{"formula": "SrGaGe", "sg": "P6_3/mmc", "xc": "r2SCAN meta-GGA", "absorption cross section per unit volume of a small sphere in water from 400 to 700 nm [μm²/μm³]": 13, "absorption cross section per unit volume of a small sphere in water from 700 to 1350 nm [μm²/μm³]": 7.0}
{"formula": "Sc2RhSi2", "sg": "P4/mbm", "xc": "r2SCAN meta-GGA", "absorption cross section per unit volume of a small sphere in water from 400 to 700 nm [μm²/μm³]": 13, "absorption cross section per unit volume of a small sphere in water from 700 to 1350 nm [μm²/μm³]": 6.0}
{"formula": "Sc2Cu2P3", "sg": "C2/m", "xc": "r2SCAN meta-GGA", "absorption cross section per unit volume of a small sphere in water from 400 to 700 nm [μm²/μm³]": 13, "absorption cross section per unit volume of a small sphere in water from 700 to 1350 nm [μm²/μm³]": 3.9}
{"formula": "Mg6Ir2Cu", "sg": "P-3m1", "xc": "r2SCAN meta-GGA", "absorption cross section per unit volume of a small sphere in water from 400 to 700 nm [μm²/μm³]": 19, "absorption cross section per unit volume of a small sphere in water from 700 to 1350 nm [μm²/μm³]": 5.7}
{"formula": "Ba2Pt4GaSb3", "sg": "P-4m2", "xc": "r2SCAN meta-GGA", "absorption cross section per unit volume of a small sphere in water from 400 to 700 nm [μm²/μm³]": 24, "absorption cross section per unit volume of a small sphere in water from 700 to 1350 nm [μm²/μm³]": 7.4}
{"formula": "TlAgBiBr6", "sg": "P-31c", "xc": "r²SCAN+rVV10", "absorption cross section per unit volume of a small sphere in water from 400 to 700 nm [μm²/μm³]": 4.8, "absorption cross section per unit volume of a small sphere in water from 700 to 1350 nm [μm²/μm³]": 5.7}
{"formula": "Sr2Zn2In", "sg": "Cmmm", "xc": "r2SCAN meta-GGA", "absorption cross section per unit volume of a small sphere in water from 400 to 700 nm [μm²/μm³]": 30, "absorption cross section per unit volume of a small sphere in water from 700 to 1350 nm [μm²/μm³]": 5.6}
{"formula": "Ni7GaP2", "sg": "I4/mmm", "xc": "r2SCAN meta-GGA", "absorption cross section per unit volume of a small sphere in water from 400 to 700 nm [μm²/μm³]": 20, "absorption cross section per unit volume of a small sphere in water from 700 to 1350 nm [μm²/μm³]": 4.1}